At the PET-MAD-S 1.6 (machine-learned potential) level, v_Al^{0} (8-fold site) in orthorhombic intermetallic IrCu2Al3 [Cmmm] (24-atom cell, chemical potentials of the pure elements) shows an E_form of 1.40 eV.

According to DFT-PBE, Si_Ge^{0} (site 3 of 8) in trigonal Ge2Si [P3m1] (36-site supercell, μ_Si at the Si-rich limit) has an E_form of 0.07 eV.

At the revPBE level, N_i^{0} in fcc titanium (27-atom cell, chemical potentials of the pure elements) (remark: doubtful: it includes the strain energy of another functional's geometry) shows an E_form of -3.49 eV.

At the DFT (r2SCAN) level, Cu_i^{0} in orthorhombic Al4P3As [Amm2] (32-atom cell, chemical potentials of the pure elements) shows an E_form of 2.09 eV.